Relaxed structures from a DFT study of CH3C(CH3)NCHCH adsorbed on Al-terminated NiAl(100)

They can include metastable forms and reference structures, such as a clean host or a free molecule. Learned potentials proposed many of the starting structures, and made any amorphous part.

A slab (Al48C5H8NNi36), relaxed in rev-vdW-DF2 with the first 48 atoms held:
98
Lattice="10.3862 0 0 -3.9947 9.5872 0 0 0 27.5" pbc="T T F"
Al 1.997 0.4 6
Al 5.992 1.198 6
Al -0.399 1.997 6
Al 3.595 2.796 6
Al 7.59 3.595 6
Al 1.198 4.394 6
Al 5.193 5.193 6
Al -1.198 5.992 6
Al 2.796 6.791 6
Al 6.791 7.59 6
Al 0.399 8.389 6
Al 4.394 9.188 6
Ni 0 0 7.44
Ni 3.995 0.799 7.44
Ni 7.989 1.598 7.44
Ni 1.598 2.397 7.44
Ni 5.593 3.196 7.44
Ni -0.799 3.995 7.44
Ni 3.196 4.794 7.44
Ni 7.19 5.593 7.44
Ni 0.799 6.392 7.44
Ni 4.794 7.19 7.44
Ni -1.598 7.989 7.44
Ni 2.397 8.788 7.44
Al 1.997 0.4 8.881
Al 5.992 1.198 8.881
Al -0.399 1.997 8.881
Al 3.595 2.796 8.881
Al 7.59 3.595 8.881
Al 1.198 4.394 8.881
Al 5.193 5.193 8.881
Al -1.198 5.992 8.881
Al 2.796 6.791 8.881
Al 6.791 7.59 8.881
Al 0.399 8.389 8.881
Al 4.394 9.188 8.881
Ni 0 0 10.321
Ni 3.995 0.799 10.321
Ni 7.989 1.598 10.321
Ni 1.598 2.397 10.321
Ni 5.593 3.196 10.321
Ni -0.799 3.995 10.321
Ni 3.196 4.794 10.321
Ni 7.19 5.593 10.321
Ni 0.799 6.392 10.321
Ni 4.794 7.19 10.321
Ni -1.598 7.989 10.321
Ni 2.397 8.788 10.321
Al -0.427 1.985 11.742
Al 3.615 2.781 11.738
Al 7.537 3.601 11.749
Al 1.202 4.42 11.707
Al 1.997 0.335 11.8
Al 6 1.187 11.775
Al 5.224 5.189 11.799
Al -1.226 6.071 11.799
Al 2.8 6.765 11.765
Al 6.815 7.622 11.834
Al 0.385 8.376 11.794
Al 4.434 9.195 11.78
Ni 1.6 2.387 13.032
Ni -0.854 4.052 13.052
Ni 3.974 0.763 13.221
Ni 4.8 7.182 13.214
Ni 2.451 8.758 13.156
Ni 7.978 1.58 13.306
Ni 5.517 3.115 13.291
Ni 3.239 4.712 13.289
Ni 0.759 6.403 13.284
Ni 0.04 0.133 13.416
Ni 7.262 5.705 13.402
Ni -1.562 7.983 13.581
Al 1.201 4.354 14.407
Al 7.529 3.595 14.481
Al 5.98 1.127 14.647
Al -0.387 2.22 14.57
Al 3.528 2.718 14.643
Al 5.204 5.187 14.624
Al 2.807 6.763 14.577
Al 4.388 9.173 14.637
Al 6.725 7.658 14.704
Al 0.515 8.413 14.677
Al 2.011 0.533 14.756
Al -1.082 5.798 14.844
N 0.45 3.455 16.038
C 2.35 1.879 16.311
C -0.376 4.636 16.609
C 1.462 2.858 16.781
H 8.208 3.385 16.838
H 1.415 5.842 17.033
H 3.034 1.552 17.11
C -1.533 4.071 17.424
C 0.477 5.519 17.518
H 1.577 3.231 17.807
H 8.209 4.877 17.808
H -0.082 6.432 17.773
H -1.16 3.482 18.286
H 0.74 5.026 18.473

A slab (Al48C5H8NNi36), relaxed in rev-vdW-DF2 with the first 48 atoms held:
98
Lattice="10.3862 0 0 -3.9947 9.5872 0 0 0 27.5" pbc="T T F"
Al 1.997 0.4 6
Al 5.992 1.198 6
Al -0.399 1.997 6
Al 3.595 2.796 6
Al 7.59 3.595 6
Al 1.198 4.394 6
Al 5.193 5.193 6
Al -1.198 5.992 6
Al 2.796 6.791 6
Al 6.791 7.59 6
Al 0.399 8.389 6
Al 4.394 9.188 6
Ni 0 0 7.44
Ni 3.995 0.799 7.44
Ni 7.989 1.598 7.44
Ni 1.598 2.397 7.44
Ni 5.593 3.196 7.44
Ni -0.799 3.995 7.44
Ni 3.196 4.794 7.44
Ni 7.19 5.593 7.44
Ni 0.799 6.392 7.44
Ni 4.794 7.19 7.44
Ni -1.598 7.989 7.44
Ni 2.397 8.788 7.44
Al 1.997 0.4 8.881
Al 5.992 1.198 8.881
Al -0.399 1.997 8.881
Al 3.595 2.796 8.881
Al 7.59 3.595 8.881
Al 1.198 4.394 8.881
Al 5.193 5.193 8.881
Al -1.198 5.992 8.881
Al 2.796 6.791 8.881
Al 6.791 7.59 8.881
Al 0.399 8.389 8.881
Al 4.394 9.188 8.881
Ni 0 0 10.321
Ni 3.995 0.799 10.321
Ni 7.989 1.598 10.321
Ni 1.598 2.397 10.321
Ni 5.593 3.196 10.321
Ni -0.799 3.995 10.321
Ni 3.196 4.794 10.321
Ni 7.19 5.593 10.321
Ni 0.799 6.392 10.321
Ni 4.794 7.19 10.321
Ni -1.598 7.989 10.321
Ni 2.397 8.788 10.321
Al 1.979 0.419 11.767
Al 5.977 1.176 11.76
Al -0.399 2.031 11.767
Al 3.604 2.792 11.782
Al 7.62 3.631 11.777
Al 1.212 4.358 11.753
Al 5.224 5.204 11.804
Al -1.213 5.993 11.777
Al 2.836 6.793 11.766
Al 6.761 7.574 11.788
Al 0.39 8.389 11.766
Al 4.362 9.165 11.764
Ni 0.85 6.34 13.054
Ni 10.299 0.027 13.157
Ni 7.969 1.598 13.166
Ni 5.665 3.169 13.173
Ni -1.622 8.004 13.171
Ni 3.959 0.77 13.274
Ni 1.612 2.408 13.316
Ni -0.749 4.088 13.333
Ni 3.195 4.81 13.265
Ni 2.333 8.735 13.281
Ni 7.276 5.643 13.409
Ni 4.775 7.174 13.367
Al 1.914 0.382 14.599
Al 6.004 1.192 14.605
Al -0.449 1.992 14.576
Al 3.679 2.791 14.593
Al 7.626 3.576 14.623
Al 5.218 5.137 14.633
Al 6.796 7.677 14.643
Al 4.347 9.219 14.61
Al 1.237 4.364 14.677
Al -1.055 6.113 14.723
Al 2.729 6.785 14.686
Al 0.339 8.426 14.67
C 0.14 7.05 16.107
C 1.538 6.459 16.382
N 1.452 4.994 16.553
H 1.266 2.433 16.899
H -0.398 7.307 17.04
H 1.995 6.928 17.266
C 1.666 4.408 17.69
C 1.586 2.925 17.826
H 2.571 2.515 18.113
H 0.883 2.661 18.633
C 2.027 5.175 18.931
H 3.054 5.571 18.857
H 1.358 6.033 19.085
H 1.98 4.522 19.811

A slab (Al48C5H8NNi36), relaxed in rev-vdW-DF2 with the first 48 atoms held:
98
Lattice="10.3862 0 0 -3.9947 9.5872 0 0 0 27.5" pbc="T T F"
Al 1.997 0.4 6
Al 5.992 1.198 6
Al -0.399 1.997 6
Al 3.595 2.796 6
Al 7.59 3.595 6
Al 1.198 4.394 6
Al 5.193 5.193 6
Al -1.198 5.992 6
Al 2.796 6.791 6
Al 6.791 7.59 6
Al 0.399 8.389 6
Al 4.394 9.188 6
Ni 0 0 7.44
Ni 3.995 0.799 7.44
Ni 7.989 1.598 7.44
Ni 1.598 2.397 7.44
Ni 5.593 3.196 7.44
Ni -0.799 3.995 7.44
Ni 3.196 4.794 7.44
Ni 7.19 5.593 7.44
Ni 0.799 6.392 7.44
Ni 4.794 7.19 7.44
Ni -1.598 7.989 7.44
Ni 2.397 8.788 7.44
Al 1.997 0.4 8.881
Al 5.992 1.198 8.881
Al -0.399 1.997 8.881
Al 3.595 2.796 8.881
Al 7.59 3.595 8.881
Al 1.198 4.394 8.881
Al 5.193 5.193 8.881
Al -1.198 5.992 8.881
Al 2.796 6.791 8.881
Al 6.791 7.59 8.881
Al 0.399 8.389 8.881
Al 4.394 9.188 8.881
Ni 0 0 10.321
Ni 3.995 0.799 10.321
Ni 7.989 1.598 10.321
Ni 1.598 2.397 10.321
Ni 5.593 3.196 10.321
Ni -0.799 3.995 10.321
Ni 3.196 4.794 10.321
Ni 7.19 5.593 10.321
Ni 0.799 6.392 10.321
Ni 4.794 7.19 10.321
Ni -1.598 7.989 10.321
Ni 2.397 8.788 10.321
Al 5.227 5.186 11.732
Al 2.788 6.802 11.727
Al 1.957 0.409 11.794
Al 5.987 1.206 11.771
Al -0.368 2.024 11.833
Al 3.618 2.782 11.756
Al 7.646 3.611 11.765
Al 1.206 4.381 11.77
Al -1.203 5.966 11.807
Al 6.77 7.593 11.759
Al 0.334 8.369 11.762
Al 4.382 9.196 11.757
Ni 3.264 4.82 13.107
Ni 3.942 0.776 13.185
Ni 8.003 1.593 13.216
Ni 0.843 6.364 13.187
Ni 4.763 7.162 13.201
Ni 2.28 8.766 13.208
Ni 5.731 3.229 13.28
Ni 7.118 5.658 13.279
Ni -1.794 7.99 13.329
Ni 6.33 9.493 13.321
Ni 1.692 2.482 13.352
Ni -0.418 4.014 13.591
Al 7.763 3.646 14.511
Al 1.979 0.431 14.628
Al 5.986 1.176 14.601
Al 3.728 2.745 14.572
Al 5.144 5.146 14.619
Al -1.161 6.03 14.565
Al 2.763 6.863 14.588
Al 0.291 8.375 14.572
Al 4.285 9.185 14.555
Al -0.367 1.905 14.655
Al 6.66 7.518 14.836
Al 1.586 4.506 14.867
C 2.39 5.736 16.314
N 4.89 5.888 16.369
C 6.037 6.786 16.75
H 7.376 5.05 16.879
C 3.665 6.077 16.877
H 1.593 6.128 16.966
H 4.842 8.572 17.251
C 7.101 5.948 17.457
H -2.365 6.531 17.627
C 5.648 7.943 17.669
H 3.622 6.691 17.786
H 6.524 8.592 17.817
H 6.728 5.599 18.439
H 5.325 7.601 18.671

A slab (Al48C5H8NNi36), relaxed in rev-vdW-DF2 with the first 48 atoms held:
98
Lattice="10.3862 0 0 -3.9947 9.5872 0 0 0 27.5" pbc="T T F"
Al 1.997 0.4 6
Al 5.992 1.198 6
Al -0.399 1.997 6
Al 3.595 2.796 6
Al 7.59 3.595 6
Al 1.198 4.394 6
Al 5.193 5.193 6
Al -1.198 5.992 6
Al 2.796 6.791 6
Al 6.791 7.59 6
Al 0.399 8.389 6
Al 4.394 9.188 6
Ni 0 0 7.44
Ni 3.995 0.799 7.44
Ni 7.989 1.598 7.44
Ni 1.598 2.397 7.44
Ni 5.593 3.196 7.44
Ni -0.799 3.995 7.44
Ni 3.196 4.794 7.44
Ni 7.19 5.593 7.44
Ni 0.799 6.392 7.44
Ni 4.794 7.19 7.44
Ni -1.598 7.989 7.44
Ni 2.397 8.788 7.44
Al 1.997 0.4 8.881
Al 5.992 1.198 8.881
Al -0.399 1.997 8.881
Al 3.595 2.796 8.881
Al 7.59 3.595 8.881
Al 1.198 4.394 8.881
Al 5.193 5.193 8.881
Al -1.198 5.992 8.881
Al 2.796 6.791 8.881
Al 6.791 7.59 8.881
Al 0.399 8.389 8.881
Al 4.394 9.188 8.881
Ni 0 0 10.321
Ni 3.995 0.799 10.321
Ni 7.989 1.598 10.321
Ni 1.598 2.397 10.321
Ni 5.593 3.196 10.321
Ni -0.799 3.995 10.321
Ni 3.196 4.794 10.321
Ni 7.19 5.593 10.321
Ni 0.799 6.392 10.321
Ni 4.794 7.19 10.321
Ni -1.598 7.989 10.321
Ni 2.397 8.788 10.321
Al 3.592 2.761 11.725
Al 5.226 5.202 11.717
Al 1.99 0.424 11.76
Al 6.01 1.127 11.818
Al -0.445 2.001 11.794
Al 7.62 3.575 11.773
Al 1.19 4.408 11.758
Al -1.164 6.005 11.754
Al 2.791 6.845 11.797
Al 6.752 7.602 11.757
Al 0.427 8.391 11.801
Al 4.351 9.183 11.83
Ni 3.229 4.793 13.055
Ni -1.644 8.015 13.145
Ni 10.354 0.004 13.213
Ni 5.611 3.115 13.153
Ni 7.286 5.643 13.169
Ni 4.034 0.762 13.304
Ni 1.525 2.468 13.257
Ni -0.741 4.072 13.305
Ni 0.851 6.387 13.257
Ni 4.73 7.168 13.339
Ni 7.877 1.525 13.434
Ni 2.376 8.746 13.606
Al 3.549 2.819 14.445
Al 5.28 5.12 14.428
Al 1.965 0.418 14.544
Al 7.608 3.65 14.532
Al -0.429 1.999 14.616
Al -1.193 6.061 14.644
Al 6.795 7.589 14.601
Al 1.235 4.415 14.721
Al 0.288 8.333 14.665
Al 4.444 9.152 14.731
Al 2.823 6.563 14.783
Al 5.851 1.332 14.926
N 3.957 3.202 16.243
C 2.363 5.074 16.315
C 5.021 2.258 16.754
C 3.378 4.217 16.882
H 6.527 3.829 17.037
H 3.547 0.66 17.065
H 1.86 5.644 17.114
C 4.338 1.194 17.617
C 6.07 2.987 17.589
H 6.878 2.296 17.876
H 3.701 4.407 17.918
H 5.071 0.448 17.96
H 3.87 1.65 18.511
H 5.644 3.401 18.523

A slab (Al48C5H8NNi36), relaxed in rev-vdW-DF2 with the first 48 atoms held:
98
Lattice="10.3862 0 0 -3.9947 9.5872 0 0 0 27.5" pbc="T T F"
Al 1.997 0.4 6
Al 5.992 1.198 6
Al -0.399 1.997 6
Al 3.595 2.796 6
Al 7.59 3.595 6
Al 1.198 4.394 6
Al 5.193 5.193 6
Al -1.198 5.992 6
Al 2.796 6.791 6
Al 6.791 7.59 6
Al 0.399 8.389 6
Al 4.394 9.188 6
Ni 0 0 7.44
Ni 3.995 0.799 7.44
Ni 7.989 1.598 7.44
Ni 1.598 2.397 7.44
Ni 5.593 3.196 7.44
Ni -0.799 3.995 7.44
Ni 3.196 4.794 7.44
Ni 7.19 5.593 7.44
Ni 0.799 6.392 7.44
Ni 4.794 7.19 7.44
Ni -1.598 7.989 7.44
Ni 2.397 8.788 7.44
Al 1.997 0.4 8.881
Al 5.992 1.198 8.881
Al -0.399 1.997 8.881
Al 3.595 2.796 8.881
Al 7.59 3.595 8.881
Al 1.198 4.394 8.881
Al 5.193 5.193 8.881
Al -1.198 5.992 8.881
Al 2.796 6.791 8.881
Al 6.791 7.59 8.881
Al 0.399 8.389 8.881
Al 4.394 9.188 8.881
Ni 0 0 10.321
Ni 3.995 0.799 10.321
Ni 7.989 1.598 10.321
Ni 1.598 2.397 10.321
Ni 5.593 3.196 10.321
Ni -0.799 3.995 10.321
Ni 3.196 4.794 10.321
Ni 7.19 5.593 10.321
Ni 0.799 6.392 10.321
Ni 4.794 7.19 10.321
Ni -1.598 7.989 10.321
Ni 2.397 8.788 10.321
Al 5.191 5.19 11.722
Al 2 0.404 11.827
Al 5.993 1.2 11.764
Al -0.348 1.964 11.788
Al 3.589 2.787 11.767
Al 7.604 3.581 11.759
Al 1.199 4.396 11.763
Al -1.2 5.992 11.77
Al 2.777 6.799 11.758
Al 6.797 7.599 11.761
Al 0.349 8.424 11.788
Al 4.394 9.187 11.77
Ni 8.075 1.571 13.249
Ni 5.566 3.21 13.201
Ni -0.757 3.933 13.217
Ni 3.218 4.774 13.198
Ni 7.163 5.609 13.193
Ni 0.741 6.461 13.247
Ni 4.819 7.172 13.189
Ni 2.324 8.804 13.22
Ni 3.998 0.93 13.373
Ni 1.716 2.451 13.371
Ni -1.706 7.943 13.352
Ni 6.389 9.47 13.351
Al 7.596 3.598 14.543
Al 5.198 5.202 14.517
Al 2.796 6.796 14.541
Al 1.999 0.404 14.649
Al 6.066 1.233 14.559
Al -0.335 1.959 14.611
Al 1.2 4.476 14.556
Al -1.237 5.913 14.602
Al 0.339 8.434 14.611
Al 4.336 9.121 14.602
Al 6.733 7.505 14.85
Al 3.671 2.914 14.874
N 5.039 4.981 16.334
C 6.365 6.977 16.724
C 4.242 3.785 16.751
H 2.392 4.934 17.034
H 6.016 2.528 17.05
C 5.634 5.886 17.169
H 6.772 7.596 17.535
C 5.098 2.828 17.586
C 3.022 4.207 17.577
H 4.538 1.916 17.845
H 2.396 3.337 17.833
H 5.509 5.715 18.249
H 5.421 3.302 18.533
H 3.326 4.691 18.524
